1. amorphous InGaZnO4 quenched at 270 K/ps, O atom (bonded to 1 In and 2 Ga; 3.18 Å from the defect) at an O vacancy (charge +2; the missing O was bonded to 1 In, 1 Ga and 1 Zn; nearest metals Zn at 2.0 Å, In at 2.3 Å, Ga at 2.5 Å, Zn at 3.1 Å and In at 3.3 Å): r2SCAN meta-GGA (remark: such values missed their lab check; a learned potential made the glass) electric quadrupole coupling constant C_Q of the O-17 nucleus 4.18 MHz, electric-field-gradient (EFG) asymmetry η 0.27